Calculated properties

La$_3$RhIr$_2$Sn$_3$ (space group P$\bar{6}$2m, hexagonal), element: Ir; r2SCAN, with a core hole; mean Ir 4f7/2 core-level binding energy from core-hole calculations 59.31 eV; ΔE$_B$ of Ir 4f7/2 (max − min over sites) 0.00 eV